PBEsol on HSE06 geometries predicts that the C–C complex (CO–CSi) in α-quartz silica (charge +1, spin 1/2, about C1 symmetry, nucleus: O with 1 C at 1.28 Å and 1 Si at 1.70 Å, 2.31 Å from the atom with the most spin) has an isotropic ¹⁷O hyperfine coupling a of -20.0 MHz, an axial ¹⁷O hyperfine coupling b (A∥ = a + 2b) of -10.0 MHz, a quadrupole coupling eQVzz/h of ¹⁷O of -8.09 MHz and a net spin on the atom (in its Voronoi cell) of 0.059 electrons.
PBEsol on HSE06 geometries predicts that Mn substituting for Hf (MnHf) in monoclinic hafnium oxide (P2_1/c) (charge +1, spin 2, about C1 symmetry, nucleus: O with 3 Hf at 2.14 to 2.19 Å, 2.87 Å from the atom with the most spin) (remark: the ground state is unsure) has an isotropic ¹⁷O hyperfine coupling a of -6.25 MHz, an axial ¹⁷O hyperfine coupling b (A∥ = a + 2b) of -20.7 MHz, a quadrupole coupling eQVzz/h of ¹⁷O of -7.47 MHz and a net spin on the atom (in its Voronoi cell) of 0.529 electrons.
hybrid DFT (HSE06) gives Fe substituting for Zr (FeZr) in m-zirconia (charge -1, spin 5/2, about C1 symmetry, nucleus: O with 1 Fe at 1.96 Å and 2 Zr at 2.03 to 2.14 Å, 1.96 Å from the atom with the most spin) an isotropic ¹⁷O hyperfine coupling a of -14.1 MHz, an axial ¹⁷O hyperfine coupling b (A∥ = a + 2b) of -2.78 MHz, a quadrupole coupling eQVzz/h of ¹⁷O of -1.51 MHz, a field-gradient asymmetry η of 0.35, a net spin on the atom (in its Voronoi cell) of 0.141 electrons and a net s spin on the atom (in its PAW sphere) of 0.009 electrons.
DD-PBE0 on HSE06 geometries gives Fe on Ga's site in InGaZnO4 (P2/m) (Ga and Zn ordered in rows, charge 0, spin 5/2, about Cs symmetry, nucleus: O with 1 Ga at 1.87 Å, 2 Zn at 1.98 Å and 1 Fe at 2.17 Å, 2.17 Å from the atom with the most spin) an isotropic ¹⁷O hyperfine coupling a of -7.41 MHz, an axial ¹⁷O hyperfine coupling b (A∥ = a + 2b) of -2.79 MHz and a net spin on the atom (in its Voronoi cell) of 0.067 electrons.
DD-PBE0 on HSE06 geometries gives the Fe interstitial (Fe_i) in α-alumina (R-3c) (charge +3, spin 1/2, about Ci symmetry, nucleus: O with 1 Fe at 1.89 Å and 4 Al at 1.90 to 2.14 Å, 1.89 Å from the atom with the most spin, mean of 2 alike) an isotropic ¹⁷O hyperfine coupling a of -0.48 MHz, an axial ¹⁷O hyperfine coupling b (A∥ = a + 2b) of -2.63 MHz and a net spin on the atom (in its Voronoi cell) of -0.004 electrons.